Relaxed structures from a DFT study of these cases:
- an O vacancy with added H near the interface of monoclinic HfO2(001) on amorphous SiO2
- an O vacancy near the interface of monoclinic HfO2(001) on amorphous SiO2

They can include metastable forms and reference structures, such as a clean host or a free molecule. Learned potentials proposed many of the starting structures, and made any amorphous part.

A periodic cell (HHf50O177Si39, charge +3), relaxed in r2SCAN:
267
Lattice="11.4649 0 0 0.1224 11.5557 0 0 0 26.6217" pbc="T T T"
O 0.534 4.078 0.03
O 10.473 1.841 0.083
O 2.891 8.641 0.071
O 7.946 8.853 0.118
O 3.434 11.316 0.089
O 1.194 6.732 0.208
O 6.11 4.16 0.286
O 2.773 2.29 0.503
O 9.646 5.286 0.544
O 0.594 9.302 0.492
O 7.441 0.264 0.598
Hf 5.674 11.399 0.632
O 5.498 7.02 0.703
Hf 3.588 6.784 0.873
Hf 10.001 9.013 0.95
Hf 0.769 2.232 1.184
Hf 7.731 4.5 1.202
Hf 4.69 3.189 1.347
Hf 9.115 0.785 1.365
Hf 2.394 10.09 1.523
Hf 0.132 5.582 1.552
Hf 6.829 8.003 1.66
O 1.176 0.307 1.774
O 8.278 2.691 1.795
O 3.601 4.925 1.76
O 5.852 9.742 1.902
O 10.635 7.357 2.014
O 5.456 1.461 2.36
O 10.116 10.695 2.401
O 0.905 3.769 2.528
O 7.742 6.167 2.458
O 3.272 8.347 2.561
O 10.801 1.749 2.725
O 8.609 8.666 2.742
O 6.279 4.039 2.805
O 3.83 10.96 2.787
O 1.627 6.261 2.864
O 3.513 2.847 3.214
O 10.317 5.109 3.231
O 8.107 0.543 3.267
O 1.223 9.724 3.265
O 5.848 7.561 3.467
Hf 7.114 2.287 3.63
Hf 0.319 11.546 3.617
Hf 2.616 4.62 3.669
Hf 9.494 6.956 3.688
Hf 4.815 9.34 3.721
Hf 3.958 1.052 3.995
Hf 10.859 3.349 4.107
Hf 6.308 5.692 4.138
Hf 1.756 7.931 4.103
Hf 8.651 10.304 4.074
O 1.92 0.779 4.417
O 8.847 3.02 4.489
O 4.314 5.368 4.516
O 6.646 9.974 4.502
O 11.213 7.546 4.591
O 5.843 1.3 5.031
O 1.291 3.628 5.102
O 8.202 5.912 5.12
O 10.527 10.528 5.052
O 3.628 8.238 5.169
O 11.124 1.447 5.333
O 6.578 3.771 5.359
O 8.937 8.37 5.423
O 4.357 10.714 5.354
O 2.052 6.072 5.451
O 3.57 2.071 5.897
O 1.347 8.98 5.925
O 8.263 11.315 5.927
O 10.492 4.381 5.952
O 5.954 6.645 6.05
Hf 1.573 1.731 6.248
Hf 8.486 4.036 6.262
Hf 10.849 8.622 6.328
Hf 6.268 10.954 6.278
Hf 3.926 6.367 6.362
Hf 9.901 0.388 6.672
Hf 5.295 2.748 6.663
Hf 3.091 9.658 6.723
Hf 0.765 5.053 6.756
Hf 7.695 7.345 6.783
O 8.971 2.209 7.134
O 2.122 11.449 7.06
O 4.42 4.576 7.216
O 6.782 9.156 7.228
O 11.291 6.849 7.272
O 6.181 1.063 7.658
O 1.652 3.374 7.734
O 10.847 10.273 7.664
O 8.572 5.633 7.773
O 3.995 7.966 7.796
O 0.076 1.294 7.947
O 7.009 3.594 7.919
O 4.774 10.511 7.929
O 2.43 5.925 8.074
O 9.328 8.165 8.137
O 4.257 2.453 8.534
O 1.974 9.295 8.517
O 8.748 0.013 8.562
O 11.096 4.688 8.633
O 6.615 6.983 8.716
Hf 7.901 1.837 8.829
Hf 5.641 8.781 8.948
Hf 1.038 11.104 8.861
Hf 3.314 4.218 8.972
Hf 10.25 6.493 9.046
Hf 4.62 0.608 9.234
Hf 0.167 2.875 9.348
Hf 7.077 5.108 9.26
Hf 2.467 7.57 9.431
Hf 9.329 9.802 9.403
O 2.664 0.245 9.675
O 9.619 2.425 9.863
O 0.494 7.138 9.942
O 5.175 4.915 10.02
O 7.364 9.334 10.016
O 6.549 0.794 10.244
O 11.189 10.111 10.227
O 2 3.156 10.317
O 4.383 7.722 10.44
O 0.417 0.975 10.542
O 7.317 3.243 10.46
O 5.067 10.248 10.481
O 8.721 5.434 10.552
O 2.81 5.571 10.652
O 9.68 7.868 10.915
O 4.313 1.629 11.053
O 2.084 8.888 11.125
O 11.214 3.917 11.246
O 8.905 10.878 11.245
Hf 6.927 10.741 11.448
Hf 2.29 1.185 11.528
Hf 9.216 3.544 11.552
Hf 4.569 5.946 11.706
Hf 6.072 2.314 11.779
Hf 0.165 8.275 11.76
Hf 3.822 9.462 11.922
Hf 10.726 11.52 11.862
Hf 1.55 4.541 12.034
O 6.556 6.541 12.235
Hf 8.749 6.759 12.384
O 3.135 11.181 12.406
O 4.957 3.84 12.586
O 1.461 6.856 12.559
O 10.965 9.824 12.745
O 7.159 0.797 12.826
O 9.604 1.691 12.776
O 2.526 2.848 12.837
O 7.619 3.175 13.006
O 0.73 0.627 13.075
O 9.429 4.947 13.109
O 3.947 7.734 13.065
O 5.62 10.414 13.058
H 6.472 6.843 13.166
O 3.252 5.408 13.297
O 10.596 7.014 13.321
O 4.753 1.511 13.617
Si 8.213 1.792 13.648
Si 3.956 2.993 13.608
Si 2.657 6.889 13.65
O 0.548 4.68 13.712
Si 10.702 5.5 14.049
O 8.092 7.361 14.17
O 1.606 9.799 14.237
Si 5.223 11.517 14.236
Si 0.921 11.311 14.44
O 10.879 11.155 15.049
O 3.77 3.432 15.095
O 2.193 7.388 15.108
O 4.051 10.823 15.063
O 6.221 0.213 15.345
O 8.172 1.753 15.255
O 1.72 0.45 15.582
O 10.418 5.279 15.602
Si 1.563 8.823 15.564
O 8.944 9.369 15.591
Si 8.277 7.884 15.711
O 11.473 8.748 15.961
Si 10.376 9.957 16.046
Si 6.873 1.388 16.242
O 6.807 7.897 16.345
Si 3.011 11.094 16.274
O 5.931 2.709 16.384
Si 4.543 3.563 16.508
O 4.74 5.15 16.702
O 2.422 9.625 16.685
O 9.139 7.031 16.802
Si 10.291 5.929 17.096
O 3.54 0.347 17.488
O 0.222 6.623 17.518
O 10.317 10.547 17.52
O 3.504 2.987 17.581
O 4.619 7.7 17.592
O 7.19 0.792 17.698
Si 6.12 8.318 17.749
O 6.343 9.905 17.833
Si 4.238 6.145 17.896
O 2.662 6.016 18.122
O 9.995 4.84 18.281
Si 3.102 1.648 18.384
O 1.526 1.548 18.681
Si 7.033 11.078 18.717
Si 1.253 6.45 18.76
O 6.714 7.673 19.124
Si 10.083 10.666 19.112
O 5.067 5.632 19.18
O 8.475 10.692 19.354
O 10.701 0.447 19.606
O 1.411 7.829 19.562
O 3.997 1.688 19.703
Si 10.754 4.467 19.716
O 0.666 5.317 19.742
Si 0.424 1.501 19.884
O 11.145 2.924 19.902
O 10.78 9.413 19.867
O 5.942 11.341 19.871
Si 6.204 6.417 20.018
O 7.454 5.463 20.328
Si 0.767 8.987 20.466
O 1.823 10.225 20.458
Si 4.847 0.763 20.711
O 9.849 4.853 20.997
O 1.235 1.093 21.251
O 5.486 6.804 21.431
O 5.895 1.693 21.497
O 3.707 0.008 21.614
Si 8.366 5.007 21.585
Si 2.215 11.3 21.624
O 5.249 4.176 21.943
O 0.579 8.514 22.012
O 7.777 3.587 22.163
Si 6.275 2.989 22.357
Si 5.045 5.682 22.513
O 8.316 6.171 22.738
O 3.546 5.799 23.048
O 1.707 10.642 23.044
Si 0.756 9.34 23.39
O 5.984 5.811 23.832
O 6.055 2.472 23.89
Si 7.377 6.569 24.01
O 10.779 9.784 23.96
O 10.122 0.684 24.312
O 1.688 4.709 24.333
O 7.113 8.135 24.276
O 11.242 2.974 24.39
Si 3.213 5.163 24.504
O 8.274 10.398 24.496
O 3.519 1.407 24.57
O 1.344 8.39 24.57
O 10.677 5.481 24.753
Si 9.806 10.75 24.786
Si 4.794 2.417 24.87
O 4.106 3.868 24.923
Si 0.322 4.354 25.035
Si 11.079 1.605 25.179
Si 7.274 9.395 25.284
O 8.104 5.991 25.36
O 1.111 1.07 25.683
O 3.464 6.215 25.658
O 5.934 10.171 25.714
Si 9.662 6.189 25.779
Si 2.75 1.083 25.958
O 10.127 7.697 26.017
Si 1.39 8.208 26.164
O 5.199 1.815 26.353
O 9.969 10.765 26.417

A periodic cell (HHf50O177Si39, charge +2, net moment 1 μB), relaxed in r2SCAN:
267
Lattice="11.4649 0 0 0.1224 11.5557 0 0 0 26.6217" pbc="T T T"
O 0.533 4.079 0.036
O 10.48 1.838 0.089
O 2.888 8.642 0.076
O 7.94 8.848 0.113
O 3.439 11.318 0.087
O 1.185 6.734 0.202
O 6.125 4.16 0.289
O 2.777 2.292 0.505
O 9.646 5.291 0.535
O 0.593 9.306 0.497
O 7.446 0.255 0.609
O 5.482 7.014 0.722
Hf 5.675 11.4 0.65
Hf 3.572 6.782 0.901
Hf 9.999 9.015 0.955
Hf 0.774 2.231 1.194
Hf 7.742 4.496 1.212
Hf 9.119 0.786 1.377
Hf 4.704 3.19 1.359
Hf 2.399 10.092 1.53
Hf 0.134 5.583 1.56
Hf 6.827 7.997 1.664
O 1.183 0.309 1.772
O 8.288 2.688 1.796
O 3.605 4.915 1.757
O 5.848 9.733 1.892
O 10.635 7.356 2.005
O 5.464 1.456 2.361
O 10.123 10.693 2.398
O 0.911 3.769 2.531
O 7.745 6.165 2.455
O 3.28 8.348 2.563
O 10.808 1.748 2.728
O 8.612 8.668 2.729
O 6.286 4.032 2.809
O 1.647 6.265 2.848
O 3.841 10.962 2.784
O 3.527 2.848 3.22
O 10.324 5.111 3.228
O 8.124 0.55 3.275
O 1.235 9.728 3.268
O 5.867 7.567 3.481
Hf 7.122 2.288 3.647
Hf 0.327 11.55 3.629
Hf 2.619 4.618 3.678
Hf 9.495 6.961 3.689
Hf 4.825 9.342 3.73
Hf 3.963 1.051 4.007
Hf 10.865 3.35 4.118
Hf 6.313 5.687 4.149
Hf 1.766 7.93 4.112
Hf 8.659 10.303 4.079
O 1.927 0.784 4.414
O 8.854 3.026 4.486
O 4.317 5.372 4.504
O 6.649 10.003 4.475
O 11.221 7.551 4.577
O 5.851 1.301 5.033
O 10.538 10.536 5.048
O 1.302 3.63 5.101
O 8.211 5.916 5.111
O 3.64 8.237 5.167
O 11.135 1.457 5.332
O 6.588 3.767 5.366
O 2.057 6.072 5.441
O 8.941 8.374 5.393
O 4.364 10.715 5.354
O 3.579 2.061 5.902
O 1.356 8.975 5.924
O 8.272 11.299 5.931
O 10.499 4.377 5.952
O 5.959 6.606 6.057
Hf 1.579 1.737 6.263
Hf 8.491 4.031 6.281
Hf 10.851 8.622 6.324
Hf 6.273 10.95 6.283
Hf 3.929 6.356 6.371
Hf 9.904 0.403 6.683
Hf 5.303 2.737 6.682
Hf 3.102 9.653 6.73
Hf 0.77 5.058 6.768
Hf 7.701 7.343 6.772
O 2.131 11.448 7.048
O 8.968 2.216 7.131
O 4.408 4.553 7.198
O 6.736 9.124 7.152
O 11.3 6.851 7.253
O 6.195 1.048 7.66
O 1.652 3.371 7.732
O 10.866 10.273 7.655
O 8.574 5.628 7.759
O 4.002 7.955 7.788
O 0.087 1.3 7.948
O 7.012 3.587 7.936
O 4.78 10.508 7.941
O 2.444 5.917 8.066
O 9.341 8.178 8.074
O 8.805 0.056 8.541
O 4.276 2.439 8.548
O 1.994 9.297 8.512
O 11.106 4.706 8.633
O 6.648 6.999 8.717
Hf 7.906 1.837 8.871
Hf 5.661 8.786 8.944
Hf 1.072 11.117 8.861
Hf 3.319 4.206 8.981
Hf 10.241 6.514 9.046
Hf 4.678 0.594 9.268
Hf 7.079 5.113 9.268
Hf 0.15 2.89 9.363
Hf 2.489 7.566 9.432
Hf 9.381 9.822 9.364
O 2.693 0.236 9.676
O 7.4 9.449 9.826
O 9.604 2.468 9.874
O 0.513 7.139 9.914
O 5.153 4.942 9.972
O 11.248 10.126 10.218
O 6.582 0.793 10.264
O 1.993 3.161 10.319
O 4.414 7.706 10.436
O 0.434 0.994 10.537
O 7.3 3.284 10.5
O 8.73 5.5 10.517
O 5.128 10.219 10.515
O 2.793 5.566 10.653
O 9.705 7.938 10.797
O 4.313 1.62 11.062
O 2.12 8.867 11.113
O 11.198 3.926 11.248
O 8.948 10.924 11.176
Hf 2.303 1.182 11.527
Hf 7.022 10.551 11.545
Hf 9.176 3.62 11.586
Hf 4.565 5.921 11.703
Hf 0.175 8.302 11.714
Hf 6.1 2.222 11.792
Hf 10.741 11.545 11.845
Hf 3.86 9.452 11.93
Hf 1.524 4.547 12.043
O 6.558 6.317 12.293
Hf 8.649 6.984 12.337
O 3.108 11.155 12.389
O 4.956 3.821 12.537
O 1.446 6.87 12.558
O 10.976 9.842 12.722
O 9.627 1.696 12.782
O 2.514 2.849 12.849
O 7.202 0.711 12.858
O 7.608 3.115 13.033
O 0.731 0.641 13.092
O 9.339 5.023 13.082
O 3.949 7.708 13.057
O 5.57 10.423 13.092
O 10.544 7.083 13.222
O 3.229 5.393 13.3
H 6.519 6.417 13.269
O 4.763 1.517 13.611
Si 3.965 3.006 13.578
Si 2.647 6.885 13.638
Si 8.238 1.74 13.652
O 0.463 4.739 13.681
Si 10.611 5.577 13.985
O 1.594 9.808 14.247
O 8.107 7.234 14.259
Si 5.199 11.526 14.252
Si 0.892 11.311 14.445
O 10.844 11.135 15.041
O 3.816 3.445 15.073
O 2.197 7.39 15.102
O 4.007 10.867 15.081
O 8.191 1.712 15.266
O 6.185 0.223 15.377
O 1.658 0.443 15.623
O 10.375 5.393 15.56
Si 1.549 8.816 15.556
O 8.918 9.336 15.594
Si 8.255 7.846 15.749
O 11.454 8.723 15.938
Si 10.352 9.928 16.028
Si 6.883 1.387 16.245
Si 2.966 11.095 16.292
O 5.963 2.725 16.399
O 6.778 7.893 16.371
Si 4.567 3.567 16.495
O 4.747 5.154 16.713
O 2.396 9.614 16.693
O 9.103 7.052 16.904
Si 10.274 5.95 17.087
O 3.496 0.329 17.521
O 0.21 6.629 17.525
O 10.308 10.508 17.511
O 3.515 2.977 17.553
O 4.59 7.707 17.612
O 7.196 0.794 17.708
Si 6.093 8.327 17.763
O 6.32 9.915 17.846
Si 4.224 6.146 17.898
O 2.647 6.001 18.115
O 10.003 4.819 18.248
Si 3.095 1.661 18.38
O 1.517 1.601 18.685
Si 7.03 11.082 18.719
Si 1.242 6.439 18.758
O 6.68 7.693 19.147
Si 10.079 10.648 19.099
O 5.039 5.641 19.196
O 8.472 10.682 19.354
O 10.705 0.434 19.574
O 1.407 7.809 19.577
O 3.993 1.706 19.699
Si 10.737 4.459 19.694
O 0.658 5.294 19.731
Si 0.408 1.504 19.875
O 11.102 2.912 19.916
O 10.777 9.406 19.872
O 5.947 11.357 19.881
Si 6.176 6.428 20.027
O 7.426 5.47 20.324
Si 0.764 8.976 20.468
O 1.821 10.215 20.454
Si 4.84 0.777 20.706
O 9.829 4.87 20.967
O 1.217 1.084 21.24
O 5.469 6.814 21.445
O 5.88 1.707 21.503
O 3.696 0.016 21.602
Si 8.352 5.02 21.572
Si 2.206 11.297 21.614
O 5.237 4.185 21.956
O 0.58 8.511 22.016
O 7.768 3.6 22.157
Si 6.268 3.001 22.363
Si 5.037 5.691 22.53
O 8.309 6.187 22.721
O 1.705 10.643 23.038
O 3.541 5.811 23.069
Si 0.754 9.342 23.392
O 5.988 5.819 23.837
O 6.061 2.479 23.895
Si 7.38 6.584 24.003
O 10.774 9.789 23.951
O 10.126 0.687 24.314
O 1.695 4.692 24.341
O 7.107 8.148 24.269
O 11.235 2.977 24.397
Si 3.214 5.166 24.524
O 8.274 10.403 24.494
O 3.526 1.416 24.574
O 1.343 8.4 24.574
O 10.688 5.489 24.752
Si 9.806 10.752 24.788
Si 4.803 2.423 24.881
O 4.12 3.876 24.928
Si 0.323 4.354 25.043
Si 11.083 1.605 25.185
O 8.116 6.004 25.342
Si 7.271 9.403 25.287
O 1.117 1.071 25.676
O 3.456 6.217 25.677
O 5.934 10.184 25.713
Si 9.67 6.199 25.776
Si 2.755 1.086 25.962
O 10.129 7.708 26.008
Si 1.387 8.213 26.17
O 5.208 1.819 26.359
O 9.971 10.763 26.414

A periodic cell (HHf50O177Si39, charge +1), relaxed in r2SCAN:
267
Lattice="11.4649 0 0 0.1224 11.5557 0 0 0 26.6217" pbc="T T T"
O 0.533 4.08 0.046
O 10.492 1.834 0.096
O 2.88 8.643 0.081
O 7.939 8.844 0.112
O 3.448 11.32 0.086
O 1.171 6.734 0.198
O 6.141 4.164 0.296
O 2.779 2.296 0.506
O 9.653 5.295 0.539
O 0.589 9.313 0.502
O 7.451 0.255 0.621
O 5.462 7.014 0.75
Hf 5.677 11.405 0.679
Hf 3.551 6.784 0.941
Hf 9.997 9.021 0.968
Hf 0.78 2.237 1.212
Hf 7.753 4.497 1.228
Hf 9.123 0.792 1.393
Hf 4.721 3.193 1.379
Hf 2.407 10.1 1.539
Hf 0.137 5.586 1.576
Hf 6.826 7.993 1.672
O 1.191 0.316 1.771
O 8.305 2.694 1.803
O 3.61 4.904 1.751
O 5.856 9.731 1.89
O 10.636 7.36 2
O 5.475 1.453 2.366
O 10.131 10.696 2.396
O 0.916 3.776 2.539
O 7.752 6.169 2.459
O 3.292 8.359 2.562
O 10.816 1.753 2.737
O 8.616 8.675 2.721
O 6.296 4.029 2.818
O 1.678 6.279 2.822
O 3.857 10.971 2.776
O 3.542 2.856 3.23
O 10.335 5.123 3.236
O 8.143 0.565 3.285
O 1.248 9.739 3.267
O 5.891 7.583 3.496
Hf 0.216 0.006 3.643
Hf 7.143 2.299 3.677
Hf 2.624 4.623 3.688
Hf 9.499 6.975 3.701
Hf 4.839 9.354 3.741
Hf 3.977 1.058 4.022
Hf 10.862 3.359 4.144
Hf 1.778 7.939 4.12
Hf 8.67 10.308 4.088
Hf 6.322 5.692 4.164
O 1.939 0.79 4.409
O 8.857 3.044 4.503
O 4.325 5.394 4.479
O 6.658 10.036 4.458
O 11.232 7.566 4.562
O 5.869 1.317 5.038
O 10.551 10.553 5.045
O 1.313 3.639 5.101
O 8.224 5.931 5.115
O 3.652 8.249 5.16
O 11.152 1.473 5.338
O 6.6 3.785 5.384
O 2.067 6.081 5.419
O 8.95 8.391 5.369
O 4.375 10.727 5.352
O 3.597 2.051 5.907
O 1.369 8.984 5.918
O 8.285 11.302 5.934
O 10.504 4.385 5.962
O 5.963 6.593 6.057
Hf 1.597 1.742 6.277
Hf 8.484 4.059 6.337
Hf 10.856 8.636 6.324
Hf 6.285 10.962 6.292
Hf 3.935 6.358 6.371
Hf 9.909 0.429 6.699
Hf 5.322 2.75 6.71
Hf 3.114 9.657 6.737
Hf 0.783 5.061 6.771
Hf 7.709 7.347 6.775
O 2.145 11.452 7.047
O 8.974 2.243 7.135
O 4.368 4.534 7.149
O 6.72 9.123 7.104
O 11.329 6.864 7.226
O 10.885 10.29 7.644
O 6.213 1.047 7.664
O 1.657 3.361 7.719
O 8.595 5.653 7.771
O 4.009 7.959 7.771
O 4.786 10.518 7.944
O 0.103 1.302 7.955
O 7.007 3.617 7.989
O 2.449 5.922 8.05
O 9.36 8.205 8.022
O 8.835 0.097 8.531
O 4.279 2.43 8.55
O 2.008 9.302 8.511
O 11.149 4.713 8.624
O 6.675 7.035 8.685
Hf 7.902 1.878 8.896
Hf 5.675 8.803 8.941
Hf 1.095 11.123 8.869
Hf 3.32 4.206 8.974
Hf 10.251 6.523 9.021
Hf 4.711 0.596 9.285
Hf 9.391 9.852 9.333
Hf 0.156 2.901 9.371
Hf 7.076 5.206 9.416
Hf 2.5 7.561 9.435
O 2.712 0.243 9.682
O 7.407 9.532 9.728
O 9.628 2.467 9.875
O 5.093 4.915 9.876
O 0.534 7.115 9.92
O 11.268 10.126 10.207
O 6.596 0.827 10.263
O 2.009 3.176 10.321
O 4.426 7.72 10.402
O 0.458 0.997 10.55
O 7.337 3.291 10.54
O 8.918 5.483 10.46
O 5.154 10.214 10.53
O 2.818 5.592 10.65
O 9.704 7.937 10.698
O 4.318 1.622 11.077
O 2.121 8.846 11.117
O 8.974 10.924 11.156
O 11.225 3.9 11.267
Hf 2.318 1.201 11.532
Hf 9.192 3.614 11.6
Hf 4.672 5.934 11.63
Hf 7.077 10.41 11.614
Hf 0.157 8.278 11.7
Hf 6.129 2.182 11.796
Hf 10.758 11.534 11.829
Hf 3.866 9.465 11.915
Hf 1.547 4.575 12.039
Hf 8.515 6.99 12.141
O 7.518 8.643 12.344
O 3.048 11.145 12.374
O 5.008 3.86 12.494
O 1.44 6.898 12.611
O 11.017 9.835 12.717
O 9.638 1.671 12.783
O 7.221 0.648 12.88
O 2.538 2.881 12.856
O 4.008 7.7 13.012
O 0.698 0.649 13.148
O 7.601 3.064 13.07
O 9.292 4.976 13.101
O 5.487 10.477 13.107
O 10.432 7.083 13.173
O 3.264 5.388 13.283
Si 4.001 3.091 13.547
O 4.79 1.585 13.609
Si 2.71 6.884 13.612
Si 8.252 1.689 13.65
O 0.447 4.779 13.666
Si 10.568 5.59 13.933
Si 5.046 0.035 14.248
O 1.609 9.812 14.276
O 8.006 6.811 14.476
Si 0.845 11.282 14.467
H 7.678 5.913 14.619
O 3.89 3.511 15.059
O 2.32 7.401 15.099
O 3.94 11.023 15.09
O 10.796 11.019 15.059
O 8.222 1.664 15.275
O 6.152 0.244 15.398
O 8.997 9.036 15.42
O 10.328 5.403 15.532
Si 1.626 8.798 15.558
O 1.533 0.414 15.712
Si 8.249 7.685 15.884
O 11.537 8.634 15.965
Si 10.351 9.752 15.971
Si 6.903 1.39 16.238
Si 2.916 11.134 16.32
O 6.026 2.762 16.403
Si 4.624 3.596 16.482
O 6.787 7.876 16.471
O 4.81 5.18 16.75
O 2.448 9.611 16.706
Si 10.286 5.837 17.094
O 9.072 6.922 17.054
O 3.569 2.997 17.532
O 0.216 6.513 17.531
O 10.089 10.251 17.464
O 3.437 0.348 17.571
O 7.206 0.807 17.713
O 4.578 7.722 17.669
Si 6.07 8.354 17.837
Si 4.236 6.148 17.93
O 6.322 9.936 17.871
O 2.663 5.965 18.139
O 10.016 4.683 18.23
Si 3.095 1.718 18.383
O 1.514 1.743 18.675
Si 7.03 11.114 18.736
Si 1.236 6.335 18.773
Si 10.046 10.571 19.041
O 5.039 5.659 19.24
O 6.657 7.738 19.225
O 10.774 0.351 19.329
O 8.463 10.718 19.4
O 1.331 7.697 19.613
O 3.974 1.755 19.718
Si 10.718 4.363 19.7
O 0.674 5.146 19.711
Si 0.384 1.456 19.806
O 10.753 9.373 19.874
O 5.931 11.399 19.877
O 10.99 2.805 19.971
Si 6.17 6.447 20.078
O 7.427 5.489 20.337
O 1.824 10.11 20.437
Si 0.727 8.906 20.477
Si 4.81 0.798 20.708
O 9.822 4.861 20.952
O 1.161 0.98 21.166
O 5.838 1.709 21.54
O 5.469 6.827 21.494
Si 8.352 5.017 21.578
Si 2.183 11.228 21.572
O 3.785 11.549 21.559
O 5.236 4.198 21.975
O 0.533 8.472 22.03
O 7.761 3.592 22.144
Si 6.258 3.006 22.383
Si 5.036 5.695 22.571
O 8.311 6.179 22.73
O 1.692 10.603 23.007
O 3.54 5.822 23.1
Si 0.731 9.32 23.396
O 6.073 2.497 23.918
O 5.999 5.815 23.866
O 10.759 9.791 23.944
Si 7.388 6.591 24.019
O 10.13 0.689 24.319
O 7.108 8.156 24.267
O 11.234 2.977 24.407
O 1.695 4.686 24.351
O 8.268 10.411 24.495
O 3.539 1.425 24.582
Si 3.208 5.172 24.556
O 1.331 8.395 24.58
O 10.691 5.49 24.755
Si 9.8 10.757 24.794
Si 4.81 2.432 24.903
O 4.126 3.885 24.936
Si 0.322 4.353 25.057
Si 11.091 1.602 25.196
O 8.127 6.014 25.35
Si 7.267 9.411 25.296
O 1.127 1.062 25.661
O 3.447 6.223 25.703
O 5.933 10.194 25.72
Si 9.681 6.208 25.786
Si 2.76 1.09 25.968
O 10.135 7.72 26.003
Si 1.38 8.215 26.181
O 5.216 1.827 26.374
O 9.97 10.764 26.414
